RPBE//rev-vdW-DF2 gives the reaction Hacac* → acac* + H* on Mo(321) (Hacac: acetylacetone (enol), acac: acetylacetonate) a transition-state energy relative to the adsorbed reactant of 0.59 eV and a transition-state energy relative to the gas-phase reactant of -0.81 eV.

DFT (PBEsol) gives P randomly substituted for Al in aluminum (space group Fm-3m, no. 225) (12.0 defects per 100 lattice sites) a root mean square deviation (RMSD) of atomic positions from the lattice sites of 0.21 Å and a largest principal strain against the perfect crystal at equal volume (in any cell, uncertain by up to 2 points) of 1.4 %.

HSE06 (relaxed in HSE06) gives (O2)_i in amorphous In–Ga–Zn–O (In:Ga:Zn = 1:1:2) (at the edge of a void, where it stays an S = 1 O2 molecule at net charge 0, neither O attached to a metal atom) (remark: a learned potential made the glass; not checked against measurements, and a related check on crystals missed; one site in one model) an effective correlation energy U_eff of 0.79 eV.

r2SCAN-D4//ωB97X-D3(BJ) predicts that the gas-phase dissociative ionization e⁻ + YCl2(OiPr) → YCl2 + OiPr⁺ (rearranged) + 2 e⁻ (remark: not checked against measurements) has an Eth (thermochemical, 0 K) of 10.63 eV.

r2SCAN-D4//ωB97X-D3(BJ) gives the gas-phase dissociative ionization e⁻ + Rh(Me-amd)(CO)2 → Rh(CO)2 + Me-amd⁺ (rearranged) + 2 e⁻ (Me-amd: N,N'-dimethylacetamidinato) (remark: not checked against measurements) an Eth (thermochemical, 0 K) of 12.07 eV.

B2GP-PLYP-D3(BJ)//ωB97X-D3(BJ) predicts that the gas-phase dissociative ionization e⁻ + AlMe(SiMe3) → Al(SiMe3) + CH3⁺ + 2 e⁻ (remark: not checked against measurements) has an Eth (thermochemical, 0 K) of 11.96 eV.

RPBE on r2SCAN geometries gives a primary O recoil in hafnium oxide (monoclinic baddeleyite structure, axes a < b < c, β = 99°, bonded to 4 Hf, 192-atom cell at 0 K, kicked about 3° off the line of one of its bonds, towards that neighbour, 3° from pointing at a bonded neighbour, 53° from the c axis, on a line that passes 0.1 Å from the Hf atom 2.1 Å ahead, one trajectory after a recoil of 35.7 eV) (remark: not checked against measurements) a total formation energy of the relaxed residual defects of 4.78 eV.

r2SCAN meta-GGA predicts that a Ga atom (neighbours O at 1.88, 1.90, 1.90 and 1.99 Å; nearest metal Ga at 2.76 Å; 2.0 Å from the defect) at an O vacancy (charge +1; the missing O was bonded to 3 Ga; nearest metals Ga at 1.7 Å, Ga at 2.0 Å, Ga at 2.8 Å, Ga at 3.1 Å and Ga at 3.4 Å) in glassy Ga2O3 (remark: a learned potential made the glass; it may ionize in a larger cell; this form is never the stable one in HSE06) has a s contribution to the local spin moment in the PAW sphere of 0.057 electrons, a spin-up minus spin-down p occupancy of the atom's PAW sphere of 0.039 electrons and a d-orbital spin population in the atom's PAW sphere of 0.011 electrons.

HSE06 hybrid DFT predicts that a missing As atom (VAs) in zinc-blende aluminum arsenide (space group F-43m, no. 216) (minimum-energy configuration at every charge state) (remark: not checked against measurements) has a ΔV_rel (q = +1, EF = EV) of -11.7 Å3, a relaxation volume of the defect with charge +1, electron chemical potential at the CBM of -15.1 Å3, a strain derivative of the defect formation energy, dE_f/dε, for biaxial tension in the (001) plane, q = +1, EF at the VBM of 58 meV/% and a strain coefficient of the formation energy for uniaxial stress along [110], tension positive, charge state q = +1, EF = VBM of 28 meV/%.

HSE06 hybrid DFT gives a pair made of interstitial H and a missing O atom (H_i–v_O) in alpha-alumina (minimum-energy configuration at every charge state) (remark: not checked against measurements) a ΔV_rel (q = -3, EF = EV) of 16.1 Å3, a relaxation volume of the defect with charge -3, electron chemical potential at the CBM of -8.6 Å3, a strain derivative of the defect formation energy, dE_f/dε, for biaxial tension in the (001) plane, q = -3, EF at the VBM of -694 meV/%, a strain derivative of the defect formation energy for uniaxial stress along [100] (tensile strain positive), charge state -3, EF at the VBM, minimum over defect orientations of -387 meV/% and a max. dE_f/dε over orientations (uniaxial stress ∥ [100], tensile ε > 0, q = -3, EF = E_VBM) of -72 meV/%.

DLPNO-CCSD(T)/CBS//B3LYP-D4 plus ωB97M-V/SMD solvation predicts that the aqueous cleavage of the B-F bond of [B(OH)3-F]⁻ by OH⁻ (3 further explicit waters, etchant at 1 mol/L, dissociative path) (remark: this method missed its lab check; continuum solvation is poor at so high a charge) has a ΔG of the reactant complex vs. separated reactants (25 °C) of 38.1 kJ mol⁻¹, a Gibbs energy of the first transition state relative to the separated reactants (B-F breaks, 25 °C) of 57.5 kJ/mol, a ΔG(intermediate) vs. separated reactants (bond broken, site left vacant, 25 °C) of 26.5 kJ mol⁻¹, a Gibbs energy change from the separated reactants to transition state 2 (formation of the B–O bond accompanied by hydrogen transfer) at 25 °C of 66.2 kJ mol⁻¹ and a ΔG of the product complex vs. separated reactants (25 °C) of 2.8 kJ mol⁻¹.

r2SCAN+rVV10 predicts that a 5-layer stack of WS2 in AbA CaC AbA CaC AcA stacking (site order: bottom to top, uppercase = anion) has a lattice constant set equal to that of the freestanding monolayer of 3.173 Å.

HSE06 hybrid DFT predicts that interstitial Fe (Fe_i) in 4H-silicon carbide (remark: a lower state may be missing; a charge may not be stable; this method missed its lab check) has a q_min (lowest stable charge state) of -2 e.

ωB97M-V//ωB97X-D3(BJ) gives the reaction BH2Br(g) + e⁻ → BHBr⁺(g) + H⁻(g) + e⁻ (remark: not checked against measurements) an Eth (thermochemical, 0 K) of 11.07 eV.

r2SCAN+rVV10 predicts that wurtzite AlN containing 16.7 at.% indium relative to total cations (film orientation (0001), +2% biaxial strain, Al40In8N48 simulation cell, one quasi-random structure) (remark: not checked against measurements) has an a-axis length of 3.235 Å and a cell parameter c of 5.039 Å.

DFT (PBEsol) gives tetragonal P42/nmc HfO2 with Al substituting 12.5% of the cation sites and charge-compensating vacancies on 3.12% of the O sites (epitaxially strained to the (111) plane of the polar phase at 0% biaxial strain, in its own lowest-energy orientation, single Hf28Al4O62 SQS) (remark: not checked against measurements; the tetragonal cell is distorted, and is tetragonal only on average) an average high-frequency dielectric constant ε∞ of 4.84.

HSE06 hybrid DFT gives the nitrogen-on-oxygen substitutional defect in amorphous indium-gallium-zinc oxide (In:Ga:Zn molar ratio of 1:2:1) (where the host O had bonds of 1.99, 2.16, 2.18 and 2.23 Å to Zn, In, Ga and In, respectively) (remark: a learned potential made the glass; not checked against measurements, and a related check on crystals missed; the RPA puts such levels lower in energy; one site in one model) a (+/-) level's depth below the conduction band minimum of 1.32 eV.

ωB97M-V//ωB97X-D3(BJ) gives the gas-phase reaction Al(CH3CH(CH3)O)(CH3)2 + Si(OH)(OSiH3)3 → Al(CH3CH(CH3)O)(CH3)(OH) + Si(CH3)(OSiH3)3 (second reactant: a molecular model of a lone silanol; surface modeled: silica) an Eckart κ(T) for the highest transition state at T = 100 °C of 1, an Eckart κ(T) for the highest transition state at T = 200 °C of 1, an Eckart κ(T) for the highest transition state at T = 300 °C of 1 and an Eckart κ(T) for the highest transition state at T = 400 °C of 1.

LDA on r2SCAN+rVV10 geometries gives an unsupported 6-cation-layer ZrO2 (-111) slab cleaved from the monoclinic P21/c phase (clean film with 1 Sr on the Zr sublattice and 1 O vacancy per cell (A = 44 Å²), Sr in the cation layer nearest the vacuum) (remark: the same calculation in r2SCAN+rVV10 missed its lab check) a segregation energy from the film's middle (negative if favorable) of -2.428 eV per Sr.

scalar-relativistic LDA predicts that a pair of neutral Be and Hf atoms in vacuum (lowest-lying state found, central collision (b = 0), energy in the centre-of-mass frame) (remark: not checked against measurements; lacks spin-orbit coupling, which matters here) has a r_min at 1 eV of 1.740 Å, a r_min at 3 eV of 1.528 Å, a r_min at 10 eV of 1.258 Å, a r_min at 30 eV of 1.028 Å and a r_min at 100 eV of 0.785 Å.

r2SCAN+rVV10 gives single V atom on free-standing ML 1T-PtSe2 with a top-bottom Se vacancy pair at the shortest possible separation (where the adatom comes to rest) a q_Bader(V) of 1.24 e, a local magnetic moment on the V atom from Hirshfeld partitioning of 1.48 Bohr magnetons, a total magnetization of 1 Bohr magnetons and a closest V–Pt distance of 2.36 Å.

r2SCAN meta-GGA predicts that an O atom (bonded to 2 Ga and 1 Zn; 3.45 Å from the defect) at an O vacancy holding two H (charge +2; as one H on metal and a hydroxyl; the missing O was bonded to 1 Ga and 2 Zn; nearest metals Ga at 1.8 Å, Zn at 2.5 Å, Zn at 2.8 Å, In at 3.1 Å and Ga at 3.7 Å) in amorphous InGaZnO4 of low density (4.75 g/cm³) (remark: not checked against measurements; a learned potential made the glass; without the cell's charged background, about 0.2 eV higher per unit of positive charge; with the core hole its sign may differ) has an initial-state O 1s core-level binding energy shift relative to the O average in the defect-free film of 0.11 eV and an O 1s BE shift (initial state only, same atom, defective minus pristine) of 0.10 eV.

r2SCAN on r2SCAN+rVV10 geometries gives a surface N atom (bonded to 3 H and Si; donating an H bond to Cl, donating an H bond to N; 0.1 Å below the adsorbate-free surface's top heavy atom) beside reacted Cl2 (split into Cl (on Si) and Cl (with no bond to the surface)) on Si(100)-(2×1):H,NH2 with one of each on every dimer and all NH2 along the same edge of the row (at a coverage of 0.85/nm²) (remark: other products may be lower) a Bader atomic charge q(N) in the electronic ground state of -1.51 e and a final-state partial charge on N from Bader analysis, including the charge of the core hole of -1.50 e.

rev-vdW-DF2 gives SiClN(CH3)2(ads) → N(CH3)2(ads) + SiCl(ads) on PtSi(011) with Si termination, axes b < a < c (remark: this method missed its lab check) a transition-state energy relative to the adsorbed reactant of 0.55 eV.

r2SCAN+rVV10 predicts that Ti_5 cluster on the clean TiC(100) surface (most stable structure that is 3D or stands on the surface) has a min. d(Ti–Ti), intracluster of 2.50 Å, a d_min(C_surf) of 1.95 Å, a cluster net charge from Bader analysis of 2.18 e, a total Hirshfeld spin moment of the cluster of 4.6 Bohr magnetons and a cluster/support interaction energy with the isolated cluster kept at its adsorbed geometry (positive for attraction) of 11.49 eV.

r2SCAN-D4/SMD//B3LYP-D4 predicts that the silicon nitride wet-etch step in which water, aided by H3PO4, cleaves the Si–N bond of Si(NH2)2-NH in the ring cluster model Si(NH2)2NH(SiH2NH)2 in aqueous solution (3 additional explicit H₂O, etchant at 1 mol L⁻¹, associative reaction path) (remark: this method missed its lab check; another path, with a much lower barrier, may be taken instead; ωB97M-V's Si-N barriers are far below those from measured etch rates) has an overall free-energy barrier ΔG‡ (25 °C, largest climb from the reactants or any earlier minimum) of 44.6 kJ mol⁻¹ and a log10 of the per-bond transition state theory rate in s⁻¹ at 25 °C in 1 M etchant of 5.0.

optB88-vdW//r2SCAN+rVV10 gives the reaction O-H* + SiMe3(NMe2) → O-SiMe3* + HNMe2 (SiMe3(NMe2) = (dimethylamino)trimethylsilane) on hydroxylated (0001) surface of wurtzite ZnO with 5.6 bridging OH groups per nm² (in-plane cell area 1.08 nm²) (remark: not checked against measurements; the polar slab has an unscreened field) a ΔE_rxn (separated reactants → adsorbed products) of -1.56 eV, a reaction energy from the separated reactants to the separated products of -0.93 eV, an overall energy change from isolated reactants to isolated products (with annealing of the surface) of -1.01 eV and an energy of desorption of the volatile product of 0.63 eV.

harmonic transition-state theory on r2SCAN+rVV10//rev-vdW-DF2 gives the surface reaction SiI3OCH(CH2N(CH3)2)(CH3)(ads) → SiI2OCH(CH2N(CH3)2)(CH3)(ads) + I(ads) on NiSi2(111) with Si termination (remark: the same calculation in rev-vdW-DF2 missed its lab check on barriers) a decadic logarithm of the forward rate coefficient in s⁻¹ at 200 °C of 9.0, a decadic logarithm of the forward rate coefficient in s⁻¹ at 300 °C of 9.7, a decadic logarithm of the forward rate coefficient in s⁻¹ at 400 °C of 10.3, a base-10 logarithm of the per-site reverse rate constant in s⁻¹ at 300 °C and unit coverages of -1.8 and a log10 of the reaction probability per gas-surface collision at 300 °C of 0.0.

scalar-relativistic ωB97M-V predicts that a pair of neutral Na and Al atoms in vacuum (lowest state found, E(AB) − E(A) − E(B)) (remark: not checked against measurements) has a two-body interaction energy at 2.4 Å separation of -0.007 eV and a two-body interaction energy at 2.6 Å separation of -0.459 eV.

TASK predicts that near-interface oxygen vacancy in a-HfO2/a-In3GaZn2O8 (d = 1.6 Å from interface 2 into a-In3GaZn2O8, first shell 1 Hf / 2 In / 1 Zn) (remark: one site in one model; shallow levels aren't counted; includes a wider rearrangement of the stack; a lower structure may be missing) has a stable charge state across the a-In3GaZn2O8 band gap of 2 e.

r2SCAN + T-matrix and Boltzmann transport gives interstitial F (F_i) in cubic boron arsenide (space group F-43m, no. 216) (-1 charge state, 1 × 10²⁰ defects per cm³, excluding phonon scattering by free carriers) (remark: this method missed its lab check on dopants that give free carriers) a mean phonon relaxation rate due to defect scattering at 1.5 THz of 0.14 ns⁻¹, a mean phonon relaxation rate due to defect scattering at 2 THz of 0.48 ns⁻¹, a mean phonon relaxation rate due to defect scattering at 3 THz of 3.2 ns⁻¹, a mean phonon relaxation rate due to defect scattering at 4 THz of 18 ns⁻¹, a mean phonon relaxation rate due to defect scattering at 6 THz of 23 ns⁻¹ and a mean phonon relaxation rate due to defect scattering at 8 THz of 14 ns⁻¹.

r2SCAN+rVV10 predicts that the etch step (*Ge)SiCl3 → *GeCl + SiCl2(g) (SiCl2 leaving; once the site has reacted with 2 HCl) on Si0.5Ge0.5(100)(2×1) with two Cl per dimer (one on each atom) (cleaving the 2.03 and 2.43 Å bonds of the Si initially bound to Cl (2.03, 2.03, 2.04 Å) and Ge (2.43 Å), 1.22 nm² slab cell) (remark: not checked against measurements; includes the strain of a crowded layer; may include the relief of strain in an etched pit; one random arrangement of the alloy) has a reaction energy (to the adsorbed products, before desorption) of 1.49 eV.